First-principles data

Task: estimate the rev-vdW-DF2//r²SCAN+rVV10 result for the reaction O-H* + HfCl4 → O-HfCl3* + HCl at a full inhibitor layer of (3-aminopropyl)triethoxysilane (bound by APTES + H* → SiC7H18NO2* + C2H6O; 1.4 per nm²), less one molecule per cell, on OH-terminated amorphous SiO2 (4.1 OH nm⁻²) (in-plane cell area 1.45 nm²) (remark: not checked against measurements; one patch of a glass that a learned potential made; the slab has a lower form).
Answer: TS energy relative to separated reactants -0.71 eV, E_a from the adsorbed state 0.77 eV, change in transition-state energy due to the inhibitor (inhibited − uninhibited, most favorable site on each) -0.24 eV, reaction energy with the products still adsorbed, referenced to the separated reactants -0.81 eV and overall reaction energy, separated reactants to separated products -0.69 eV